- PtAl<sub>4</sub> (space group R-3m), keeping the NiAl<sub>4</sub> lattice: r2SCAN-L density of states within about 0.2 eV of the Fermi energy 0.357 states/eV per atom